According to LAK, TiN(001)/a-HfO2/TiN(001) stack with 5.2 excess O nm⁻² and an interstitial Cl (at interface 1, 2.3 Å away from the last atomic plane of the electrode, 8.6×10¹³ cm⁻²) (remark: one site in one model; the defect moves or rebonds away from this site; includes a wider rearrangement of the stack; only its sign was checked against measurements) has an electron barrier shift (positive for an increase in effective work function) of -0.18 eV.